First-principles data

With r2SCAN+U, we obtain for Mn2MoO6 (space group P42/mnm, tetragonal) a formation energy of -1.95 eV per atom.
With r2SCAN+rVV10, we obtain for NbSe (niobium monoselenide) (space group P21/m, monoclinic) a formation energy of -0.88 eV per atom.
With r2SCAN, we obtain for Fe2W2O9 (space group R-3c) a formation energy of -2.00 eV per atom.
With r2SCAN, we obtain for Ba4FMn2O11SbTa (space group I41md, tetragonal) a formation energy of -2.81 eV per atom.